First-principles data

- wurtzite GaN, Ca_Ga center, charge 0, spin 1/2, about Cs symmetry, nucleus: Ga with 4 N at 1.93 to 1.95 Å, 3.38 Å from the atom with the most spin: DD-PBE0 on HSE06 geometries CQ(⁶⁹Ga) -3.76 MHz, N↑ − N↓ in the atom's Voronoi cell -0.002 electrons
- monoclinic Ga₂O₃, Ca_Ga–N_O complex, charge +3, spin 1/2, on the O site with 3 Ga at a mean 1.91 Å and the Ga site with 6 O at a mean 2.00 Å, about C1 symmetry, nucleus: Ga with 4 O at 1.78 to 2.02 Å, 2.76 Å from the atom with the most spin: DD-PBE0 on HSE06 geometries CQ(⁶⁹Ga) 60.6 MHz, N↑ − N↓ in the atom's Voronoi cell 0.009 electrons